According to r2SCAN+D3(BJ), Ga substituting for Hg in CdHg2S3 [C2] (1 in 8) has a lattice constant a of 6.961 Å, a lattice constant b of 3.970 Å, a lattice constant c of 9.607 Å, a mean distance from the doped site to its 2 nearest neighbours of 2.274 Å and a change in volume per atom of -5.933 %.

According to PBEsol, the (100) facet of CeOBiS2 [P4/nmm] (8.1 Å film) has a density of states within about 0.2 eV of the Fermi level of 1.681 states/eV per atom, a spin polarisation near the Fermi level of 81.54 % and a largest spin moment on one atom of 0.581 μB.

According to MS-B86bl, Pd2PtB2 [C2] has a density of states within about 0.4 eV of the Fermi level of 0.154 states/eV per atom and an energy of mixing from Pt3B2 and Pd3B2 in the R-3c structure of -15.26 meV/atom.

According to optB88-vdW, Ba2RhPdGa [P4/nmm] has a density of states within about 0.4 eV of the Fermi level of 0.453 states/eV per atom.

At the SOGGA11 level, LiSrZnF6 [P312] shows a density of states within about 0.4 eV of the Fermi level of 0.661 states/eV per atom.

At the PET-MAD-S 1.6 (machine-learned potential) level, F substituting for C in Ti2AlC MAX phase [P63/mmc] (1 in 8) shows a substitution energy of -1.22 eV.

According to HSE06, the (001) facet of V2Pd5 [C2/c] (3.5 Å film) (remark: doubtful) has a work function of 4.04 eV.

According to r2SCAN, A15 Mo3Ir has a density of states within about 0.4 eV of the Fermi level of 1.062 states/eV per atom.

According to r2SCAN+rVV10, L10 PdCd has a density of states within about 0.2 eV of the Fermi level of 0.245 states/eV per atom and a mean Fermi velocity of 11.25 10⁵ m/s.

According to r2SCAN+D3(BJ)+SOC, the (11-20) facet of TiPo [P63/mmc] (5.6 Å film) has a work function of 3.84 eV.

According to HSE06+D3(BJ), InSb2Te4 [R-3m] has a density of states within about 0.2 eV of the Fermi level of 0.377 states/eV per atom.

At the vdW-DF2 level, CaCu8As4 [I4/m] shows a density of states within about 0.4 eV of the Fermi level of 0.307 states/eV per atom.

At the r2SCAN level, Pb substituting for Al (next to 3 Al, 12 Fe and 1 Nb) in NbFe8Al3 [P3m1] (1 in 9) shows a density of states within about 0.4 eV of the Fermi level of 0.627 states/eV per atom, a spin polarisation near the Fermi level of -15.29 %, a net spin moment of the cell of 52.06 μB and a largest spin moment on one atom of 2.567 μB.

According to HSE06, Ni on the Si site (NiSi) (site 3 of 3) in La2RhPt3Si4 [P-4m2] (6.25% Ni) (remark: doubtful: the average over energy may be far from the value at the Fermi level itself, and can even change the other way) has a density of states within about 0.4 eV of the Fermi level of 0.363 states/eV per atom.

At the HSE06 level, P on the As site (PAs) (site 4 of 8) in In5Ga3As8 [Pm] (1 in 16) shows a theoretical widest gap near the Fermi level of 0.614 eV and a theoretical gap between filled and empty levels of 0.614 eV.

At the HISS level, the (110) facet of Mg2SeTe [I-42d] (13.1 Å film) (remark: doubtful: it includes the strain energy of another functional's geometry) shows a surface energy of 0.44 J/m2.

At the SOGGA level, RhPt2Ni2Al5 [P4/mmm] shows a density of states within about 0.2 eV of the Fermi level of 0.376 states/eV per atom.

According to SevenNet-l3i5 (machine-learned potential), a neutral vacancy on the C sublattice (VC) in CsCuC2 [P42/mmc] (32-atom cell, from the pure elements) has a defect formation energy of 2.61 eV.

At the PBEsol level, the neutral B interstitial (B_i) in scandium monoselenide [P63/mmc] (36-atom cell, Sc-rich) shows a defect formation energy of 2.69 eV.

At the r2SCAN level, the (100) facet of Hf3RhCo2 [Cmmm] (9.0 Å film) shows a mean distance to the nearest neighbour of 2.615 Å, a distance between the film's outermost nuclei of 6.822 Å and a shortest distance between two atoms of 2.519 Å.

According to r2SCAN+rVV10, Mg3NiO4 [Cmmm] has a largest spin moment on one atom of 1.671 μB.

According to PBEsol+SOC, the (001) facet of MnCoGe [Pnma] (3.5 Å film) has a surface energy of 2.23 J/m2.

According to HSE06, the (100) facet of Sr2Cu2Zn [Immm] (4.2 Å film) (remark: doubtful) has a density of states within about 0.2 eV of the Fermi level of 0.403 states/eV per atom.

According to MS0, Hf2TiN [Immm] (remark: doubtful: it includes the strain energy of another functional's geometry) has an energy of formation of -0.96 eV/atom.

At the MACE-MPA-0+D3(BJ) (machine-learned potential) level, a sheet of Sn5S2Se8 [C2/m] (1 layer) shows a cleavage energy of 0.38 J/m2.

At the AM05 level, NaAgAl2Se4 [I-4] (remark: doubtful: it includes the strain energy of another functional's geometry) shows an energy of formation of -0.75 eV/atom.

At the r2SCAN+SOC level, neutral Cu on the Pt site (CuPt) in Pt2Pd9Cu [P4/mmm] (48-atom cell) shows a density of states within about 0.4 eV of the Fermi level of 1.363 states/eV per atom.

At the r2SCAN+rVV10 level, PtPd2Ni5 [Pmm2] shows a largest spin moment on one atom of 0.934 μB.

According to PBEsol, the (110) facet of ScRhCoIn [F-43m] (8.8 Å film) has a density of states within about 0.2 eV of the Fermi level of 0.726 states/eV per atom.

According to r2SCAN, Zr on the Ni site (ZrNi) in CaF2-type nickel disilicide (1 in 8) has a mean distance from the doped site to its 8 nearest neighbours of 2.630 Å and a change in volume per atom of 6.268 %.

At the HSE03 level, Bi on the Sn site (BiSn) in CaNi4Sn2 [I4/mcm] (1 in 8) shows a density of states within about 0.4 eV of the Fermi level of 0.437 states/eV per atom.

According to r2SCAN+SOC, LaZnGe [Cmcm] has a density of states within about 0.4 eV of the Fermi level of 0.550 states/eV per atom.